Crystal; Case; Method; Remark; Result
Si3N4/GaN (polar faces); "N vacancy (charge -1; 4.0 Å into the amorphous Si3N4 from the interface at the N face (000-1) of GaN; nearest its centre are Si at 1.3 Å, Si at 2.1 Å and N at 2.3 Å) in a stack"; PBEsol on HSE06 geometries; "atoms' shifts narrowly missed their lab check; one small model of the interface; a bond of the stack has broken"; "defect-induced Si 2p BE shift in the initial-state approximation (one atom, 1.3 Å from the defect center) -0.06 eV; defect-induced Si 2p BE shift in the initial-state approximation (one atom, 2.1 Å from the defect center) -0.50 eV; initial-state contribution to the defect-induced N 1s binding-energy shift ΔE_B of an individual atom 2.3 Å from the defect center (algebraically lower of 2 distinct shifts at that distance) -0.41 eV; initial-state N 1s core-electron binding energy shift (ΔCEBE) induced by the defect on one atom lying 2.3 Å from its centre, the higher in value of 2 classes at that radius -0.20 eV; defect-induced N 1s BE shift in the initial-state approximation (one atom, 2.6 Å from the defect center) -0.29 eV; defect-induced N 1s BE shift in the initial-state approximation (one atom, 2.7 Å from the defect center) -0.27 eV"
SiO2 on Si(001) (model 3); "Si dangling bond (backed by three Si, a centre of the Pb family) with added SH (charge 0; 0.3 Å into the amorphous SiO2 from the interface; nearest its centre are S at 0.8 Å, H at 1.2 Å and Si at 1.5 Å) in a stack"; PBEsol on HSE06 geometries; "atoms' shifts narrowly missed their lab check; one small model of the interface"; "defect-induced Si 2p BE shift in the initial-state approximation (one atom, 1.5 Å from the defect center) 0.38 eV; defect-induced Si 2p BE shift in the initial-state approximation (one atom, 2.7 Å from the defect center) -0.08 eV; defect-induced Si 2p BE shift in the initial-state approximation (one atom, 3.1 Å from the defect center) -0.04 eV; defect-induced O 1s BE shift in the initial-state approximation (one atom, 3.1 Å from the defect center) -0.02 eV; defect-induced O 1s XPS binding energy shift in the initial-state approximation, averaged over 2 atoms located 3.3 Å from the center of the defect 0.03 eV; defect-induced Si 2p BE shift in the initial-state approximation (one atom, 3.5 Å from the defect center) 0.06 eV"
SiO2 on (11-20) 4H-SiC; "Si vacancy (charge +1; spin moment 1 μB; 2.2 Å into the 4H-SiC from the interface; nearest its centre are C at 0.5 Å, C at 1.6 Å and C at 1.7 Å) in a stack"; PBEsol on HSE06 geometries; "atoms' shifts narrowly missed their lab check; one small model of the interface; includes a wider rearrangement of the stack; atoms move off their sites"; "defect-induced ΔE_B(Si 2p) (initial state, one atom 3.0 Å from the defect center, 3rd highest of 3 distinct values there) 0.52 eV; defect-induced initial-state Si 2p binding-energy shift for one atom 3.0 Å from the defect center (2nd highest value among 3 site types at that distance) 0.58 eV; defect-induced initial-state Si 2p binding-energy shift for one atom 3.0 Å from the defect center (highest value among 3 site types at that distance) 1.34 eV; defect-induced Si 2p BE shift without final-state effects (mean of 3 atoms 3.1 Å from the defect center, lower signed value of the 2 site types there) 0.30 eV; initial-state ΔBE(Si 2p) due to the defect (avg. of 3 atoms, higher ΔBE of 2 site types 3.1 Å from defect center) 0.46 eV; defect-induced C 1s BE shift in the initial-state approximation (one atom, 3.2 Å from the defect center) 0.61 eV"